Simulation summary

compound & space group & theory & elastic constant C13 [GPa] & elastic constant C33 [GPa] & elastic constant C44 [GPa] & Poisson's ratio (Hill average) \\
\hline
CaInSCl & R3m & rVV10 & 14.59 & 31.72 & 8.19 & 0.295 \\